DFT results

| crystal | symmetry | system | functional | r_min(Gd–Se), charge state q = +1 [Å] | displacement of Gd from the lattice site in charge state +1 [Å] | r_min(Gd–Se), charge state q = -1 [Å] | displacement of Gd from the lattice site in charge state -1 [Å] |
|---|---|---|---|---|---|---|---|
| MgZnSe2 | P-4m2 | Gd on Mg's site, an ordered alloy | DD-RSH-CAM | 2.73 | 0.02 | 2.74 | 0.34 |